DFT results

W5Pd4Se (P4/mmm) was studied in r2SCAN meta-GGA, where its magnetic moment per atom equals 0.00 μ_B/atom.
CuZnAuGeTe4 (#82) was studied in HSE06+D3, where its calculated direct band gap equals 0.79 eV, its density ρ equals 6.94 g/cm3 and its energy above the lowest-energy combination of other phases equals 27 meV atom⁻¹.
ordered W0.5Mo0.5BO3 (#148) (temperature: 300, grain: 20) was studied in Boltzmann equation in r2SCAN+U (remark: without scattering by spins), where its directionally averaged κ_L at 300 K (BTE, r2SCAN+U) equals 29.72 W m-1 K-1, its lowest directional κ_L at 300 K (r2SCAN+U, phonon BTE) equals 25.39 W m-1 K-1, its κ_L,max/κ_L,min at 300 K from the r²SCAN+U phonon BTE equals 1.26 and its average lattice thermal conductivity at 300 K for a grain size of 20 nm (r2SCAN+U) equals 6.8 W m-1 K-1.
Within r2SCAN meta-GGA, the (010) surface of KTaSb2O6 (#25) is found to have a γ_surf of 0.43 J m⁻².
Within r2SCAN meta-GGA, TaFe2Ru9Ga2Al4 (#2) is found to have a modulus of elasticity in shear of 123 GPa and a tensile modulus of 314 GPa.
Ni2AsSe (#187) was studied in r2SCAN+rVV10, where its magnetic moment per atom equals 0.00 μ_B/atom.
Within AMSET without the carriers' screening of phonons (r2SCAN's bands fitted to HSE06's, with spin-orbit coupling), BiRhSe (#198) (temperature: 600, bands: hse06, carriers: electrons, doping: 19) is found to have a polar optical phonon (POP) fraction of intrinsic electron scattering at 600 K of 88 %, an intrinsic electron–polar-phonon scattering rate at 600 K of 26.8 per ps, an AMSET n-type conductivity at 600 K for n = 10¹⁹ cm⁻³ of 80 S/cm and a thermoelectric power from AMSET for 10¹⁹ electrons/cm³ at 600 K of -497 μV/K.
Fe2Co3Al (#123) was studied in r2SCAN meta-GGA, where its density ρ equals 7.63 g/cm3, its energy above the lowest-energy combination of other phases equals 20 meV atom⁻¹, its energy of cohesion equals 4.84 eV atom⁻¹ and its density of states at the Fermi level equals 0.18 per eV per atom.
half-Heusler LuNiBi (temperature: 300, bands: hse06, carriers: holes, doping: 19) was studied in r2SCAN's bands fitted to HSE06's (with spin-orbit coupling), where its electronic band gap used (HSE06 hybrid functional, spin-orbit effects included) equals 0.09 eV.
CsTlCu2O2 (#59) (elements: Cs and Tl) was studied in r2SCAN+U, where its formation energy E_f of the most favorable Cs–Tl swap defect equals 0.54 eV.
Within r2SCAN, Reuss's bound at 300 K, BeGa2O4 (#62) is found to have a r2SCAN Reuss-averaged bulk modulus at 300 K of 210.7 GPa.
Within HSE06 hybrid DFT, ZnGa12O19 (#148) is found to have a calculated band gap of 3.96 eV.